According to DD-r2SCANH with spin-orbit coupling, BiCaCs (#129) has an excess of the least direct gap over the band gap by DD-r2SCANH of 0.11 eV.

At the DD-r2SCANH level, F₄O₄Si₃ (#5) shows an excess of the least direct gap over the band gap by DD-r2SCANH of 0.13 eV.

At the DD-r2SCANH with spin-orbit coupling level, Cl₃HgLi (#119) shows an excess of the least direct gap over the band gap by DD-r2SCANH of 0.98 eV.

According to DD-r2SCANH with spin-orbit coupling, CO₃Sr (#155) has an excess of the least direct gap over the band gap by DD-r2SCANH of 0.18 eV.

According to DD-r2SCANH with spin-orbit coupling, CsIrS₂ (#166) has an excess of the least direct gap over the band gap by DD-r2SCANH of 0.19 eV.

According to DD-r2SCANH with spin-orbit coupling, delafossite CuCoO2 (R-3m) has an excess of the least direct gap over the band gap by DD-r2SCANH of 0.76 eV.

According to DD-r2SCANH with spin-orbit coupling, Ba₃CdO₉Ta₂ (#164) has an excess of the least direct gap over the band gap by DD-r2SCANH of 0.14 eV.

At the DD-r2SCANH level, LiNaS (#62) shows an excess of the least direct gap over the band gap by DD-r2SCANH of 0.00 eV.

According to DD-r2SCANH with spin-orbit coupling, InNbO₆Pb₂ (#146) has an excess of the least direct gap over the band gap by DD-r2SCANH of 0.00 eV.

At the DD-r2SCANH with spin-orbit coupling level, Cu₂MgS₂ (#164) shows an excess of the least direct gap over the band gap by DD-r2SCANH of 0.13 eV.

According to DD-r2SCANH with spin-orbit coupling, BBiLi₆N₂ (#1) has an excess of the least direct gap over the band gap by DD-r2SCANH of 0.02 eV.

At the DD-r2SCANH level, ordered K₀.₅Na₀.₅Cl (#166) shows an excess of the least direct gap over the band gap by DD-r2SCANH of 0.00 eV.

According to DD-r2SCANH with spin-orbit coupling, I₃OTa (#12) has an excess of the least direct gap over the band gap by DD-r2SCANH of 0.03 eV.

At the DD-r2SCANH with spin-orbit coupling level, AgIn5S8 (F-43m) shows an excess of the least direct gap over the band gap by DD-r2SCANH of 0.05 eV.

According to DD-r2SCANH, LiMgP (#215) has an excess of the least direct gap over the band gap by DD-r2SCANH of 0.00 eV.

At the DD-r2SCANH with spin-orbit coupling level, KLi2NbO4 (Ama2) shows an excess of the least direct gap over the band gap by DD-r2SCANH of 0.12 eV.